monoclinic FeScRuO5 (P21/c); r2SCAN+U; cell volume per atom: 10.6 Å3/atom
RuWO4 (P-421m), (102) surface; DFT (r2SCAN); γ_surf: 1.61 J/m2
tetragonal KSr5Ti4TaVN12 (P4mm), double counting: fixed, bands: r2scan, kelvin: 600; r2SCAN+DMFT at 600 K with a fixed double counting; magnetic-ion contribution to the states at the poorer edge of the DMFT gap (0 if there is no gap or a wide band sets it): 0.00 %
tetragonal Na4RuO4 (I4/m), u: 4.5, j: 0.4, double counting: following, bands: pbesol, kelvin: 600; PBEsol+DMFT at 600 K with U = 4.5 eV and J = 0.4 eV, paramagnetic; DMFT spectral gap in the paramagnetic state: 0.0 eV; largest screened local moment along one axis from paramagnetic DMFT: 1.44 Bohr magnetons; largest instantaneous local magnetic moment along one axis from DMFT: 1.94 Bohr magnetons
tetragonal iron antimonate (FeSbO4) (I41md); r2SCAN+U+rVV10; maximum atomic magnetic moment μ_max: 3.99 Bohr magnetons; magnetic polarization J: 0.00 T; lowest energy among non-FM spin configurations, referenced to FM: -105 meV per magnetic atom
Mg3ZnO4 (P-6m2); DFT (r2SCAN); net magnetic moment μ: 0.00 μB per atom
MgFeSb4O12 (Cmmm); r2SCANh; r2SCANh band gap: 0.09 eV
cubic LiMn2Zn (F-43m), (331) face; DFT (r2SCAN); γ_surf: 1.27 J/m2